Computed values

Au6AlGe2 (C2/m)
functional: r²SCAN
⟨q_Bader⟩(Au): -0.46 e
⟨q_Bader⟩(Al): 1.86 e
⟨q_Bader⟩(Ge): 0.44 e

orthorhombic Ca₃Au₄Zn₄ (Immm)
functional: r²SCAN
n(Au 5d) per atom summed over filled states: 9.8
Au 5d-band center vs. E_F (occupied states): -4.87 eV
n(Zn 3d) per atom summed over filled states: 10
Zn 3d-band center vs. E_F (occupied states): -7.54 eV

orthorhombic VCr₅Ir₆ (Immm)
functional: r²SCAN
elastic stiffness constant C11: 337 GPa
elastic stiffness constant C12: 197 GPa
elastic stiffness constant C13: 162 GPa
elastic stiffness constant C22: 356 GPa
elastic stiffness constant C23: 191 GPa
elastic stiffness constant C33: 364 GPa

monoclinic MoNi (P2₁/m)
functional: r²SCAN
elastic stiffness constant C11: 454 GPa
elastic stiffness constant C12: 156 GPa
elastic stiffness constant C13: 177 GPa
elastic stiffness constant C22: 444 GPa
elastic stiffness constant C23: 181 GPa
elastic stiffness constant C33: 398 GPa

triclinic Sr₂ScMoO₆ (P1̄)
functional: HSE06
calculated E_g^dir: 1.32 eV

MnNb3Se6 (P6322)
functional: HSE06
calculated bandgap energy: 0.00 eV

rhombohedral Ti₂InS (R3m)
functional: r²SCAN
orbital-resolved DOS at E_F for Ti 3d (eV⁻¹ per Ti atom): 1.44
orbital-resolved DOS at E_F for In 5s (eV⁻¹ per In atom): 0.010
orbital-resolved DOS at E_F for In 5p (eV⁻¹ per In atom): 0.18
orbital-resolved DOS at E_F for S 3p (eV⁻¹ per S atom): 0.028

rhombohedral CsGdNb₆Cl₁₈ (R3)
functional: r²SCAN+rVV10
energy above the convex hull: 0.0 meV atom⁻¹
cohesive energy E_c: 4.53 eV atom⁻¹
crystallographic density D_x: 3.82 g/cc

C8H12N2O4 (P-1)
functional: r²SCAN+rVV10
electron density-of-states effective mass: 9.0 m_e
effective density of states in the conduction band at 300 K: 6.8e+20 cm⁻³
CB1–CB2 separation: 0.02 eV
m_h: 19 m_e
hole density-of-states effective mass: 10 m_e
valence band effective density of states N_v at 300 K: 7.9e+20 cm⁻³

rhombohedral BaNp₆F₂₅ (R3̄m)
functional: r²SCAN+U
average volume per atom: 14.6 A^3/atom

orthorhombic Sc₂IrCuIn₄ (Amm2)
functional: r²SCAN
n(Sc 3d) per atom summed over filled states: 1.8
Sc 3d-band center vs. E_F (occupied states): -1.80 eV
n(Ir 5d) per atom summed over filled states: 8.2
Ir 5d-band center vs. E_F (occupied states): -2.57 eV
n(Cu 3d) per atom summed over filled states: 9.7
Cu 3d-band center vs. E_F (occupied states): -3.51 eV

cubic GaW₄S₈ (F4̄3m)
functional: r²SCAN
volume-normalized absorption cross section of a small nanosphere in water (400–700 nm): 5.3 μm²/μm³
volume-normalized absorption cross section of a small nanosphere in water (700–1350 nm): 0.84 μm²/μm³